Simulation summary

r²SCANh run on monoclinic Sr2Bi2ZnTi3O12 (Cm) finished: computed electronic band gap = 3.91 eV
DFT (r2SCAN) run on LaGd4Y3O8Te2F4 (Amm2) finished: computed electronic band gap = 1.90 eV
HSEsol run on tetragonal Li2TaNbRh2In2 (I-42d) finished: computed electronic band gap = 1.30 eV
DFT (r2SCAN) run on orthorhombic CsNaCaI3Br (Pmc21) finished: computed electronic band gap = 4.37 eV
DFT (r2SCAN) run on CaLuHf2N4 (R-3m) finished: computed electronic band gap = 0.00 eV
r²SCAN+rVV10 run on W2SiSe4S2 (P-3m1) finished: computed electronic band gap = 0.20 eV
hybrid DFT (HSE06) run on monoclinic B3N3H2 (P21/m) finished: computed electronic band gap = 5.54 eV
DFT (r2SCAN) run on tetragonal WMo2Tc3Al (P4/nmm) finished: computed electronic band gap = 0.00 eV
G0W0 with spin-orbit coupling run on monoclinic MgBe3Te4 (Pm) finished: computed electronic band gap = 3.38 eV
hybrid DFT (HSE06) run on SrLaHfTaO4N2 (P21) finished: computed electronic band gap = 3.30 eV
QSGW run on IrTa3O9 (P6322) finished: computed electronic band gap = 4.37 eV
hybrid DFT (HSE06) run on orthorhombic CSe2 (carbon diselenide) (Cmce) finished: computed electronic band gap = 2.49 eV
DD-r²SCANH with spin-orbit coupling run on monoclinic K3TaNb2B6O18 (Pc) finished: computed electronic band gap = 6.80 eV
hybrid DFT (HSE06) run on cubic Cd7In6Si4As16 (I-43m) finished: computed electronic band gap = 0.00 eV
r²SCAN+U run on Cs2Ni2Mo3O12 (P213) finished: computed electronic band gap = 4.09 eV
DD-RSH-CAM with spin-orbit coupling run on rhombohedral Cs3SbF6 (R3) finished: computed electronic band gap = 8.38 eV